First-principles data

formula; space group; system; theory; remark; result
wurtzite GaN; P63mc; N on Ga's site, net spin 1 μB at charge +1 and 0 μB at charge 0; HSE06; "from an extrapolated curve; such barriers missed their lab check, and real ones can be far lower"; classical hole capture barrier at charge 0 from the configuration coordinate diagram 0.70 eV
beta-silicon nitride; -; P_Si–Hᵢ complex, M_tot = 1 μ_B at q = -1, M_tot = 0 μ_B at q = -2; HSE06; "it has rearranged away from the named sites; one charge is never the lowest (negative U); such barriers missed their lab check, and real ones can be far lower"; "height of the crossing point above the initial-state minimum in the configuration coordinate diagram, electron capture at q = -1 0.05 eV; Marcus activation energy for electron capture by the defect in charge state -1 0.03 eV; Marcus barrier for hole capture in charge state -2 1.63 eV"
diamond cubic silicon; Fd3̄m, #227; Sn_Si–Siᵢ complex, M_tot = 0 μ_B at q = +2, M_tot = 1 μ_B at q = +1; HSE06; "one charge is never the lowest (negative U); such barriers missed their lab check, and real ones can be far lower"; classical hole capture barrier at charge +1 from the configuration coordinate diagram 0.17 eV
4H-SiC; P63mc; F on C's site next to a vacancy of Si, on the hexagonal site of C and the quasi-cubic site of Si, net spin 0 μB at charge -1 and 1 μB at charge -2, in a metastable form at charge -2; HSE06; such barriers missed their lab check, and real ones can be far lower; "height of the crossing point above the initial-state minimum in the configuration coordinate diagram, electron capture at q = -1 0.01 eV; Marcus activation energy for electron capture by the defect in charge state -1 0.02 eV"
IGZO; P2/m, #10; v_Ga–Hᵢ complex, ordered cations, spin moment of 0 μB in the 0 charge state and 1 μB in the -1 charge state, with the 0 state in a metastable geometry; DD-r2SCAN; "one charge is never the lowest (negative U); a lower electronic state was found; the carrier changes its orbital on the way; such barriers missed their lab check, and real ones can be far lower"; "classical hole capture barrier at charge -1 from the configuration coordinate diagram 0.23 eV; Marcus barrier for hole capture in charge state -1 0.20 eV"
α-alumina; -; Oᵢ center, M_tot = 0 μ_B at q = 0, M_tot = 1 μ_B at q = -1; HISS; "one charge is never the lowest (negative U); such barriers missed their lab check, and real ones can be far lower"; classical hole capture barrier at charge -1 from the configuration coordinate diagram 0.57 eV
quartz (silica); P3₂21, #154; Ga_Si–Hᵢ complex, M_tot = 0 μ_B at q = 0, M_tot = 1 μ_B at q = -1; r²SCAN; "it has rearranged away from the named sites; one charge is never the lowest (negative U); one vibration describes it poorly; from an extrapolated curve; such barriers missed their lab check, and real ones can be far lower"; "height of the crossing point above the initial-state minimum in the configuration coordinate diagram, electron capture at q = 0 1.10 eV; Marcus activation energy for electron capture by the defect in charge state 0 0.50 eV; Marcus barrier for hole capture in charge state -1 1.35 eV"
monoclinic hafnium oxide; -; Cuᵢ center, M_tot = 1 μ_B at q = 0, M_tot = 0 μ_B at q = -1; HSE06; "one charge is never the lowest (negative U); from an extrapolated curve; such barriers missed their lab check, and real ones can be far lower"; height of the crossing point above the initial-state minimum in the configuration coordinate diagram, electron capture at q = 0 0.00 eV